First-principles data

| Compound | Space group | Functional | ωp [eV] | Root-mean-square Fermi velocity [×10⁵ m/s] | ρ0λ product [×10⁻¹⁶ Ω m²] | Plasma frequency along the direction where it is lowest [eV] | Largest principal value of ωp [eV] | Resistivity–mean free path product along the best axis [×10⁻¹⁶ Ω m²] |
|---|---|---|---|---|---|---|---|---|
| KCuCrSe2S | P2_1/m, #11 | r2SCAN | 1.85 | 3.27 | 49.0 | 0.22 | 2.88 | 20.3 |
| Sc3RhPdGa3Ge | P-6 | r2SCAN | 3.33 | 4.12 | 18.8 | 2.62 | 4.43 | 10.2 |
| BaPtAu3 | P6_3/mmc, #194 | r2SCAN | 3.61 | 6.20 | 24.3 | 2.90 | 3.92 | 21.6 |
| V6MoRh | Cmmm, #65 | r2SCAN | 5.08 | 4.20 | 8.81 | 4.85 | 5.47 | 8.10 |
| Y8Ru3Au2 | Cmmm, #65 | r2SCAN | 2.89 | 3.50 | 22.1 | 2.67 | 3.11 | 21.0 |
| Sc4SnO | C2/c | r2SCAN | 1.07 | 1.62 | 76.5 | 0.83 | 1.37 | 50.2 |
| ZrNiZn2 | Pmmn, #59 | r2SCAN | 3.97 | 3.99 | 13.1 | 3.29 | 4.31 | 11.3 |
| Hf6VAs2 | P-62m, #189 | r2SCAN | 2.28 | 2.44 | 24.4 | 2.27 | 2.30 | 23.9 |